Simulation summary

Q: What does r²SCAN give for SrTi₄(AsO₄)₆ [R3̄] (T = 300 K)?
A: The median mean free path Λ of thermal energy carriers is 2.7 nm, the median group velocity of heat-carrying phonons is 1.8 km s⁻¹ and the median lifetime of heat-carrying phonons is 1.6 ps.

Task: estimate the r²SCAN result for LiNd₂HO₃ [Immm] (T = 300 K).
Answer: median mean free path Λ of thermal energy carriers 25 nm and median lifetime of heat-carrying phonons 7.2 ps

Task: estimate the r²SCAN result for natroxalate (sodium oxalate) (T = 300 K).
Answer: median mean free path Λ of thermal energy carriers 7.0 nm

Task: estimate the r²SCAN result for Ba₃La₂(CO₃)₅F₂ [C2/m] (T = 300 K).
Answer: median mean free path Λ of thermal energy carriers 13 nm and median lifetime of heat-carrying phonons 4.9 ps

Task: estimate the r²SCAN result for BaZn₂(PO₄)₂ [P2₁/c] (T = 300 K).
Answer: median mean free path Λ of thermal energy carriers 26 nm and median lifetime of heat-carrying phonons 12 ps

Q: What does r²SCAN give for CsPbPO₄ [Pnma] (T = 300 K)?
A: The median mean free path Λ of thermal energy carriers is 4.8 nm.

Q: What does r²SCAN give for Ba₅B₄O₁₀F₂ [C2/c] (T = 300 K)?
A: The median mean free path Λ of thermal energy carriers is 7.8 nm and the median lifetime of heat-carrying phonons is 4.0 ps.

Task: estimate the r²SCAN+U result for SmCu₃Fe₄O₁₂ [Im3̄] (T = 600 K).
Answer: median mean free path Λ of thermal energy carriers 29 nm, median group velocity of heat-carrying phonons 3.7 km s⁻¹ and median lifetime of heat-carrying phonons 7.1 ps

Q: What does r²SCAN give for Yb₃Ga₅O₁₂ [Ia3̄d] (T = 600 K)?
A: The median mean free path Λ of thermal energy carriers is 86 nm, the median group velocity of heat-carrying phonons is 3.2 km s⁻¹ and the median lifetime of heat-carrying phonons is 17 ps.

Task: estimate the r²SCAN result for anhydrite (calcium sulfate) [Cmcm] (T = 600 K).
Answer: median mean free path Λ of thermal energy carriers 6.1 nm and median lifetime of heat-carrying phonons 1.8 ps

Task: estimate the r²SCAN result for Na₃Mg(CO₃)₂Cl [Fd3̄] (T = 300 K).
Answer: median mean free path Λ of thermal energy carriers 9.2 nm

Task: estimate the r²SCAN result for Egyptian blue [P4/ncc] (T = 300 K).
Answer: median mean free path Λ of thermal energy carriers 3.7 nm and median lifetime of heat-carrying phonons 1.6 ps

Task: estimate the r²SCAN result for silicon-III (T = 600 K).
Answer: median mean free path Λ of thermal energy carriers 81 nm, median group velocity of heat-carrying phonons 4.2 km s⁻¹ and median lifetime of heat-carrying phonons 19 ps

Q: What does r²SCAN give for SrZr₄(AsO₄)₆ [R3̄] (T = 300 K)?
A: The median mean free path Λ of thermal energy carriers is 1.8 nm, the median group velocity of heat-carrying phonons is 1.6 km s⁻¹ and the median lifetime of heat-carrying phonons is 1.1 ps.

Q: What does r²SCAN give for iridium triantimonide [Im3̄] (T = 300 K)?
A: The median mean free path Λ of thermal energy carriers is 250 nm, the median group velocity of heat-carrying phonons is 2.4 km s⁻¹ and the median lifetime of heat-carrying phonons is 73 ps.

Q: What does r²SCAN give for Na₂ZnB₆O₁₁ [C2/c] (T = 300 K)?
A: The median mean free path Λ of thermal energy carriers is 1.6 nm, the median group velocity of heat-carrying phonons is 1.9 km s⁻¹ and the median lifetime of heat-carrying phonons is 0.98 ps.